First-principles data

Calculations on the gas-phase negative-ion formation process CrH + e⁻ → H + Cr⁻ with ωB97M-V//ωB97X-D3(BJ) (remark: not checked against measurements) yield a thermochemical reaction threshold ΔE(0 K) of 1.69 eV.

Calculations on one CO2 molecule in reduced-density amorphous SiO<sub>2</sub> (at one cell's lowest site, centred 2.85 Å from the nearest atom of the undisturbed glass, closest contact C to O 2.86 Å) with rev-vdW-DF2 on r2SCAN+rVV10 geometries (remark: not checked against measurements; the glass is a bond-switching model) yield a ΔE<sub>sol</sub> (free gas → dissolved state, negative if exothermic) of -0.38 eV.

Calculations on nitrogen incorporated in place of oxygen in an amorphous In-Zn-O network (In-to-Zn ratio of 2 to 1) (at an O site originally bonded to In at 2.13 Å, In at 2.17 Å, In at 2.18 Å, In at 2.24 Å) with HSE06 (relaxed in HSE06) (remark: a learned potential made the glass; not checked against measurements, and a related check on crystals missed; one site in one model; the glass itself moved as HSE06 relaxed it) yield an energy change on filling the oxygen vacancy from ½N<sub>2</sub> (charge +2 before and -1 after, Fermi level at the conduction band edge, negative if favourable) of 2.64 eV.

Calculations on the Ru–Cs pair (neutral atoms, isolated) (lowest electronic state found) with scalar-relativistic r2SCAN yield an E<sub>HOMO</sub> at R = 0.35 Å of -4.87 eV, an E<sub>HOMO</sub> at R = 0.4 Å of -3.87 eV, an E<sub>HOMO</sub> at R = 0.45 Å of -4.06 eV, an E<sub>HOMO</sub> at R = 0.5 Å of -4.78 eV, an E<sub>HOMO</sub> at R = 0.6 Å of -4.68 eV and an E<sub>HOMO</sub> at R = 0.7 Å of -3.30 eV.